bare Cu(111) versus amorphous SiO2 with 4.1 OH per nm², initial uptake of isopropoxodimethylaluminium after the inhibitor butanethiol (100 Pa; a layer with a one-molecule gap in each cell wherever it stays), precursor at 10 Pa by transition-state theory on r²SCAN+rVV10 (no better than guessing on published processes) (remark: this method missed its lab check on sticking probabilities; first steps on ideal surfaces, not a film's selectivity; one patch of a glass that a learned potential made; the limits are for a further step that takes 1 s or no time; the reference surface relaxed to a lower form; the slab has a lower form; this approach missed its lab check on selectivity; uptake on Cu(111) is rough; uptake on SiO2 may be too high) -> lower limit of log10 of the uptake-rate ratio Cu(111)/SiO2 at 150 °C -11.5, lower limit of log10 of the uptake-rate ratio Cu(111)/SiO2 at 250 °C -10.4, upper limit of log10 of the uptake rate on Cu(111) over that on SiO2 at 150 °C -7.6, upper limit of log10 of the uptake rate on Cu(111) over that on SiO2 at 250 °C -7.3